Compound	Symmetry	System	Theory	Remark	Result
vacant O site near the boundary between non-crystalline HfO2 and non-crystalline In2O3	-	2.0 Å into the amorphous HfO2 from interface 1, total charge +1, reaction: H in the O vacancy → the vacancy + H on a nearby anion	HISS	one path at one site in one model; not checked against measurements	barrier for the forward reaction 1.74 eV
clean anatase TiO2(101) surface	-	Cl atom (in Cl3MoO; bonded to Mo; Cl-Mo 2.29 Å) of reacted MoOCl4 (split into Cl3MoO (on O and Ti) and Cl (on Ti)), adsorbed at a surface density of 0.86 × 10¹⁴ per cm²	HSE06 ΔSCF on r²SCAN+rVV10 geometries	not checked against measurements; other products may be lower	Cl 2p3/2 BE shift (reference: Cl attached to Mo in MoOCl4 vapor) -1.52 eV
gas-phase dissociative electron attachment e⁻ + GaCl2(dmp) → GaCl(dmp) + Cl⁻	-	dmp: 3-dimethylaminopropyl	ωB97M-V//ωB97X-D3(BJ)	not checked against measurements	thermodynamic threshold energy at 0 K 1.11 eV
diamond cubic Si	Fd-3m, No. 227	interstitial Tc atom, lowest-energy configuration for each charge state	DFT (r2SCAN)	-	relaxation volume ΔV_rel of the -1 charge state, Fermi energy at the valence band edge -0.4 Å³; charge-state -1 relaxation volume, Fermi level pinned to the conduction band edge 2.4 Å³; biaxial strain coefficient of the formation energy ((001) plane, tensile strain positive) in charge state -1, Fermi energy at the valence-band maximum 3 meV/%; rate of change of formation energy with axial tensile strain, stress applied along [110] only, charge -1, electron chemical potential at the valence band maximum 1 meV/%
gaseous BMe	-	name: methylboron	ωB97M-V without VV10//ωB97X-D3(BJ)	-	total dipole moment 2.78 D
indium-vacancy–hydrogen complex near the interface of an amorphous Al2O3 film on amorphous In3GaZn2O8	-	2.3 Å from interface 1 on the amorphous In3GaZn2O8 side	DFT (r2SCAN)	one site in one model; one charge is only metastable; the glass itself may hold the carrier; the same calculation in HSE06 missed its lab check	(0/-1) charge transition level above the a-In3GaZn2O8 VBM 1.38 eV
surface reaction Al(CH3CH(CH2)CH3)3F(ads) → Al(CH3CH(CH2)CH3)3(ads) + F(ads) on IrAl(110) with mixed Al/Ir termination	-	-	r²SCAN+rVV10//rev-vdW-DF2	this method puts whole depositions too far uphill; a bond is so stretched that an adsorbate may be little more than its pieces	reaction energy with each species adsorbed separately 0.80 eV
(100) surface of HfF4	-	reaction Hf* + F* + CH3SH(g) → Hf(SCH3)* + HF(g) at a top Hf atom (originally bonded to 6 F), cell area 1.52 nm²	r²SCAN+rVV10	not checked against measurements	ΔE of ligand uptake 0.58 eV
orthorhombic NiSi	Pnma, No. 62	free-standing 1.17 nm thick (010) film, 7 layers of atoms, upper face decorated with ordered hydrogen adatoms (3.5 nm⁻²), J ∥ [001], T = 300 K	PBEsol on rescaled r²SCAN geometries	not checked against measurements	conductance per unit width in the ballistic limit (Fermi energy shifted by -0.2 eV) 5.39 G₀/nm; conductance per unit width in the ballistic limit (Fermi energy shifted by -0.1 eV) 5.60 G₀/nm; conductance per unit width in the ballistic limit (Fermi energy shifted by +0.1 eV) 5.68 G₀/nm; conductance per unit width in the ballistic limit (Fermi energy shifted by +0.2 eV) 4.99 G₀/nm
amorphous InGaZnO_x (In/Ga/Zn molar ratio 3/2/1)	-	O atom (bonded to 3 In and 1 Zn at 1.93 to 2.27 Å), quenched structure 1, no defects	DFT (r2SCAN)	such values missed their lab check; a learned potential made the glass	oxygen-17 quadrupolar coupling C_Q 1.83 MHz; quadrupole asymmetry parameter η 0.40
the gas-phase dissociative ionization e⁻ + MgCl(NEt2) → Mg(NEt2) + Cl⁺ + 2 e⁻	-	-	B2GP-PLYP-D3(BJ)//ωB97X-D3(BJ)	not checked against measurements	thermodynamic threshold energy at 0 K 17.75 eV
SiO2 (amorphous, OH surface density 4.1/nm²)	-	etch step (*O)Si(OH)3 + H2O(g) → *OH + Si(OH)4(g) (H2O breaking the last Si-O back bond, with a neighbouring group of the surface as the proton's relay; once the site has reacted with 2 H2O), Si site, reactant r(Si-O) = 1.61, 1.61, 1.63, 1.65 Å, rupture of the 1.63 Å bond, A_cell = 1.45 nm²	RPBE//r²SCAN+rVV10	r2SCAN+rVV10 missed its lab check on barriers; one patch of a glass that a learned potential made; one site of one small amorphous model; the surface is metastable, as it has a lower form	E(TS) − E(adsorbed reactants) 1.68 eV; saddle-point energy relative to the separated-reactant asymptote 1.54 eV; activation energy of the reverse reaction starting from the adsorbed products 1.59 eV; overall activation barrier including desorption (largest uphill energy difference from any state to a later one) 1.68 eV
elementary step HCO* → CO* + H* on the Si-terminated (011) surface of MnP-type RhSi (axes b < a < c)	-	-	r²SCAN+rVV10//rev-vdW-DF2	the same calculation in rev-vdW-DF2 missed its lab check	activation energy from the adsorbed reactant 0.89 eV
F on O's site in amorphous Ga-Zn oxide (Ga:Zn = 1:5)	-	Fermi level at the conduction band minimum, against ½F2 and ½O2	HSE06 (relaxed in HSE06)	a learned potential made the glass; not checked against measurements	root-mean-square deviation of the formation energy from its site average, charge +1 0.31 eV
monoclinic ZnGaInO4	P2/m, No. 10	F substituting for O paired with N substituting for O, Ga and Zn ordered in rows, charge 0, C1 symmetry, local vibrational mode: the only one	PBEsol at r²SCAN's lattice	its lab check passed, but had no case like this	harmonic wavenumber 728 cm-1
bare Mo(110) slab	-	surface Mo atom (bonded to H and 10 Mo; level with the adsorbate-free surface's top heavy atom; one of 4 alike) beside reacted H2Se (split into Se (on Mo) and 2 × H (on Mo)), adsorbed at a surface density of 0.89 × 10¹⁴ per cm²	r²SCAN on r²SCAN+rVV10 geometries	other products may be lower	ground-state partial charge on Mo from Bader analysis 0.13 e; final-state Bader charge of Mo, including the core-hole charge -0.32 e; range of initial-state Mo 3d5/2 core-level shifts among like atoms (max − min) 0.05 eV
beta-Si3N4	P63/m	C on Si's site next to O on N's site, charge -2, spin 1/2, on the N site with 3 Si at a mean 1.74 Å, about C1 symmetry, nucleus: N with 1 C at 1.46 Å and 2 Si at 1.74 Å, 1.46 Å from the atom with the most spin	hybrid DFT (HSE06)	-	local p-channel spin population (PAW-sphere projection) 0.030 electrons
SiGe (F-43m) at a substitutional Ga doping level of 2.2×10²⁰ cm⁻³ (Ge-site dopant fraction x = 0.926%)	-	long-range-ordered alloy, regularly spaced neutral dopants, constrained to the pristine r2SCAN cell, no SO coupling	DFT (r2SCAN)	the same calculation in HSE06 missed its lab check	optical effective mass m*_opt (undoped host, rigid bands, same hole concentration) 0.288 m₀; unscreened plasma frequency ħω_p (rigid-band model of the undoped host, same hole density) 1.02 eV
orthorhombic Si2N2O	Cmc2_1, No. 36	oxygen–silicon divacancy, charge -3, spin 1/2, about C1 symmetry, nucleus: N with 3 Si at 1.72 to 1.74 Å, 1.74 Å from the atom with the most spin	hybrid DFT (HSE06)	-	¹⁴N isotropic hyperfine coupling constant 23.3 MHz; axial part b of the ¹⁴N hyperfine interaction (A∥ = a_iso + 2b) 3.22 MHz; e²Qq/h (¹⁴N) -2.26 MHz; η 0.14; spin density integrated over the atom's Voronoi cell 0.064 electrons; PAW-sphere s spin population of the atom 0.008 electrons
the gas-phase protolysis Pt(CH2CHCH2)2 + HCOOH → Pt(CH2CHCH2)(HCOO) + CH3CHCH2	-	-	PW6B95-D3(BJ)//ωB97X-D3(BJ)	the same calculation in ωB97M-V missed its lab check on activation energies; part of the path wasn't followed, so the barrier may be higher	ΔH‡(298 K) relative to separated reactants on the singlet surface 55.3 kJ/mol
gaseous ZnCl(hfac)⁺	-	doublet, cation of: chloro(hexafluoroacetylacetonato)zinc	ωB97X-D3(BJ)	-	Zn partial atomic charge (Hirshfeld) 0.65 e; Cl partial atomic charge (Hirshfeld) -0.20 e; Hirshfeld charge on the hexafluoroacetylacetonato ligand 0.55 e; Hirshfeld spin on Zn 0.01; Hirshfeld spin on Cl 0.00; Hirshfeld spin population on the hexafluoroacetylacetonato ligand 0.99
cubic Ta	Im-3m, No. 229	randomly placed Al atoms on Ta sites, defect-to-lattice-site ratio 3.0:100	r²SCAN on PBEsol geometries	-	approx. Ta share of PDOS(E_F) 100 %; approx. Al share of PDOS(E_F) 0.0 %
wurtzite GaN	P6_3mc, No. 186	Ta substituting for Ga, μ_tot(q = +2) = 0 μB, μ_tot(q = +1) = 1 μB	DFT (r2SCAN)	one charge would lose its carrier to a band; such energies were too low in their lab check	E_opt (vertical), electron photoionization to the conduction band from charge +1 0.51 eV; E_em for hole capture at q = +1 (vertical, if radiative) 1.85 eV
Cu self-diffusion along the Σ11 (113)[1-10] symmetric tilt grain boundary in fcc Cu	-	-	RPBE	the same calculation in r2SCAN missed its lab check	Q along [1-10] (formation + migration) 1.08 eV; Q along [33-2] (formation + migration) 1.49 eV; minimum activation energy over directions, referenced to bulk diffusion -0.61 eV